Calculated properties

silicon, C_i, charge state 0, C_2v symmetry / HSE06 at r²SCAN's lattice / shortest C–Si bond length at the defect (64-site supercell, single k-point): 1.729 Å